HfZrO4 (Pc), N on O's site next to Sr on Hf's site, polar orthorhombic phase, Hf and Zr in alternate (001) planes, charge +2, spin 1/2, on the O site with 2 Hf and 1 Zr at a mean 2.11 Å, about C1 symmetry, nucleus: Zr with 6 O at 1.99 to 2.48 Å and 1 N at 2.23 Å, 2.23 Å from the atom with the most spin by PBEsol on HSE06 geometries -> quadrupolar coupling constant of ⁹¹Zr 71.5 MHz, spin density integrated over the atom's Voronoi cell 0.022 electrons
monoclinic zirconia, (Nb_Zr–C_O) defect complex, charge -2, spin 1/2, on the O site with 4 Zr at a mean 2.21 Å, about C1 symmetry, nucleus: Zr with 6 O at 2.08 to 2.30 Å and 1 C at 2.15 Å, 3.3 Å from the atom with the most spin by DD-PBE0 on HSE06 geometries (remark: not checked against measurements; the sign means little, as η is near 1) -> quadrupolar coupling constant of ⁹¹Zr -21.2 MHz
hafnium oxide (No. 29), (Zr_Hf–Si_Hf) defect complex, charge +1, spin 1/2, about C1 symmetry, nucleus: Zr with 7 O at 2.00 to 2.71 Å, part of the defect, 2.71 Å from the atom with the most spin by PBEsol on HSE06 geometries (remark: the electron may be partly the host's own) -> quadrupolar coupling constant of ⁹¹Zr -46.2 MHz, spin density integrated over the atom's Voronoi cell -0.002 electrons